r2SCAN predicts that trigonal Gd2O2Se in P-3m1, no. 164 has a shear modulus of 62.7 GPa, a Young's modulus of 159 GPa, a Poisson ratio of 0.27, a density of 7.83 g/cm³, a hydrostatic bulk modulus of 113 GPa and a universal anisotropy index of 0.10.

r2SCAN predicts that tetragonal Ba2Au5In3 in P-4m2, no. 115 has a volume of 26 Å³ per atom.